Within LAK, trigonal VTiS4 (#164) is found to have a total magnetic moment per atom of 0.16 Bohr magnetons per atom. Within SevenNet-0 (machine-learned potential), rhombohedral Y4LaN5 (#166) is found to have a formation energy per atom of -1.64 eV per atom. Within LAK, orthorhombic InTl2I3 (#65) (at 4.5 GPa) is found to have an electron effective mass of 0.24 m_e. Within revPBE, hexagonal AgMg3 (#194) (remark: doubtful: the k-mesh, or the interpolation on it, may be too coarse) is found to have a DOS at EF of 0.270 states/eV per atom.